Simulation summary

## amorphous SiO2 with a surface OH density of 4.1 nm⁻², surface O atom (bonded to Si, and to Mo of the adsorbate; 0.5 Å below the adsorbate-free surface's top heavy atom; one of 2 alike) beside the adsorbed product of the step O-H* + O-MoOCl3* → (O)2MoOCl2* + HCl (earlier: MoOCl4 binds at O-H and loses Cl as HCl), adsorbed at a surface density of 0.69 × 10¹⁴ per cm²
PBEsol ΔSCF on r2SCAN+rVV10 geometries results
remark: its lab check passed, but had no case like this; one small patch, and a learned potential made the glass; the surface is metastable, as it has a lower form; the product may have lower forms
O 1s XPS peak position on a binding-energy scale zeroed at the adsorbate-free surface's vacuum level and calibrated with one measured line: 537.78 eV
O 1s core-level shift with respect to the substrate line: -0.38 eV